DFT results

Calculations on rhombohedral PdPtH<sub>6</sub> [R-3] (+1.6% isotropic strain within the (10-10) plane) with DFT-r2SCAN (remark: without LO-TO splitting) yield a highest Γ-point phonon frequency of 2076 cm^-1.
With DFT-r2SCAN, we obtain for TaMnCoAl [F-43m] (at 1.5 GPa) (remark: without LO-TO splitting) a highest Γ-point phonon frequency of 347 cm^-1.
With DFT-PBEsol, we obtain for trigonal Ba<sub>3</sub>SSe<sub>2</sub> [P-3m1] (remark: without LO-TO splitting) a highest Γ-point phonon frequency of 204 cm^-1.
Calculations on tetragonal Ti<sub>2</sub>AgH<sub>2</sub> [I4/mmm] with DFT-HSE06 (remark: without LO-TO splitting) yield a highest Γ-point phonon frequency of 1392 cm^-1.
Calculations on rhombohedral Ga<sub>4</sub>AlN<sub>4</sub>Sb [R3m] with PET-OMAD-S (machine-learned potential) (remark: without LO-TO splitting) yield a highest Γ-point phonon frequency of 668 cm^-1.
With rVV10, we obtain for monoclinic Te<sub>4</sub>Sb<sub>3</sub>AsCl<sub>4</sub> [Cm] (-3% biaxial strain parallel to (001), zero out-of-plane strain) (remark: without LO-TO splitting) a highest Γ-point phonon frequency of 203 cm^-1.
Calculations on tetragonal CoPd<sub>3</sub> [P4/mmm] with DFT-HSE06 (remark: without LO-TO splitting) yield a highest Γ-point phonon frequency of 239 cm^-1.
With DFT-r2SCAN, we obtain for rhombohedral Sn<sub>5</sub>S<sub>2</sub>Se<sub>2</sub>Te [R3m] (remark: without LO-TO splitting) a highest Γ-point phonon frequency of 217 cm^-1.
With SevenNet-l3i5 (machine-learned potential), we obtain for tetragonal LaHg<sub>3</sub>Al [I4mm] (+1% isotropic strain within the (001) plane) (remark: without LO-TO splitting) a highest Γ-point phonon frequency of 271 cm^-1.
Calculations on graphite (carbon) [P6<sub>3</sub>/mmc] (shear strain of +2.4% between the [11-20] and [0001] directions) with rVV10 (remark: doubtful: the differences between the cells may be largely numerical noise or rounding; without LO-TO splitting) yield a highest Γ-point phonon frequency of 1560 cm^-1. In experiments on unstrained C (graphite, P63/mmc), the highest zone-centre phonon is 1588 cm⁻¹ (E1u infrared-active mode, infrared spectroscopy).
Calculations on monoclinic Lu<sub>2</sub>HfO<sub>5</sub> [C2/c] (in the Lu<sub>2</sub>TiO<sub>5</sub> lattice) with SevenNet-l3i5 (machine-learned potential) (remark: without LO-TO splitting) yield a highest Γ-point phonon frequency of 766 cm^-1.
With DFT-r2SCAN, we obtain for Sn4GeTe5 [I4] (+1.12% shear strain between [100] and [001]) (remark: doubtful: the cells may differ in a second way, such as a distortion that only some of them made, so their differences needn't come from the stated change; without LO-TO splitting) a highest Γ-point phonon frequency of 136 cm^-1.
Calculations on monoclinic elemental silicon [C2/m] (at a pressure of 1 GPa) with DFT-r2SCAN (remark: without LO-TO splitting) yield a highest Γ-point phonon frequency of 549 cm^-1. In the lab, Si (diamond, Fd-3m) at ambient pressure shows a highest zone-centre phonon of 15.56 THz (Raman spectroscopy).
Calculations on tetragonal SrPtGe<sub>2</sub>Si [I4mm] with SevenNet-0 (machine-learned potential) (remark: without LO-TO splitting) yield a highest Γ-point phonon frequency of 350 cm^-1.
Calculations on tetragonal HfNi<sub>2</sub>Si<sub>2</sub> [I4/mmm] (at a pressure of 10 GPa) with HSEsol (remark: without LO-TO splitting) yield a highest Γ-point phonon frequency of 557 cm^-1.
With DFT-PBEsol, we obtain for trigonal LaScNi<sub>2</sub>Sn<sub>2</sub> [P-3m1] (shear strain of +1.5% between the [11-20] and [0001] directions) (remark: without LO-TO splitting) a highest Γ-point phonon frequency of 233 cm^-1.
With HSEsol, we obtain for hexagonal NiSn [P6<sub>3</sub>/mmc] (-1.5% uniaxial deformation along [0001]) (remark: without LO-TO splitting) a highest Γ-point phonon frequency of 289 cm^-1.
With DFT-r2SCAN, we obtain for rhombohedral La<sub>2</sub>PtAl<sub>3</sub> [R-3m] (at a pressure of 2 GPa) (remark: without LO-TO splitting) a highest Γ-point phonon frequency of 322 cm^-1.
With MACE-MPA-0+D3(BJ) (machine-learned potential), we obtain for orthorhombic Sc<sub>2</sub>Se<sub>2</sub>Te [Immm] (remark: without LO-TO splitting) a highest Γ-point phonon frequency of 229 cm^-1.
Calculations on rhombohedral CdNSe<sub>3</sub> [R-3] with rVV10 (remark: without LO-TO splitting) yield a highest Γ-point phonon frequency of 608 cm^-1.
Calculations on cubic La<sub>3</sub>AlO [Pm-3m] (shear strain of +2.25% between the [110] and [001] directions) with DFT-HSE06 (remark: without LO-TO splitting) yield a highest Γ-point phonon frequency of 361 cm^-1.
Calculations on trigonal Sn<sub>2</sub>P<sub>2</sub>Te<sub>5</sub> [P-3m1] with rVV10 (remark: without LO-TO splitting) yield a highest Γ-point phonon frequency of 223 cm^-1.
With DFT-PBEsol, we obtain for rhombohedral GaAl<sub>2</sub>B<sub>2</sub>N<sub>5</sub> [R3m] (-1.5% isotropic strain within the (0001) plane) (remark: without LO-TO splitting) a highest Γ-point phonon frequency of 1191 cm^-1.
With MACE-MPA-0 (machine-learned potential), we obtain for CaMnCr4Se8 [F-43m] (remark: without LO-TO splitting) a highest Γ-point phonon frequency of 293 cm^-1.
With DFT-r2SCAN, we obtain for cubic Ni<sub>3</sub>PdGa<sub>8</sub> [Pm-3m] (remark: without LO-TO splitting) a highest Γ-point phonon frequency of 237 cm^-1.
With rVV10, we obtain for trigonal ZrSn<sub>2</sub>S<sub>2</sub>Se<sub>4</sub> [P3m1] (-2.4% uniaxial deformation along [0001]) (remark: without LO-TO splitting) a highest Γ-point phonon frequency of 292 cm^-1.
Calculations on triclinic Hf<sub>2</sub>NbV<sub>5</sub>S<sub>12</sub> [P1] (+3.6% isotropic strain within the (001) plane) with DFT-PBEsol (remark: without LO-TO splitting) yield a highest Γ-point phonon frequency of 435 cm^-1.
With PET-OMat-S (machine-learned potential), we obtain for rhombohedral Lu<sub>4</sub>Al<sub>3</sub>N<sub>7</sub> [R3m] (remark: without LO-TO splitting) a highest Γ-point phonon frequency of 660 cm^-1.
Calculations on tetragonal magnesium boronitride [P4/mmm] with DFT (LDA) (remark: without LO-TO splitting) yield a highest Γ-point phonon frequency of 1770 cm^-1.
Calculations on NbVAu2 [P4/mmm] (+1.5% biaxial strain in the (110) plane, other dimensions held) with HSE03 (remark: without LO-TO splitting) yield a highest Γ-point phonon frequency of 180 cm^-1.
Calculations on tetragonal ordered Ga<sub>0.5</sub>Al<sub>0.5</sub>P [P-4m2] with DFT-PBEsol (remark: without LO-TO splitting) yield a highest Γ-point phonon frequency of 434 cm^-1.
Calculations on LaOsSi3 [I4mm] (-3% biaxial strain in the (001) plane, other dimensions held) with DFT-r2SCAN (remark: without LO-TO splitting) yield a highest Γ-point phonon frequency of 422 cm^-1.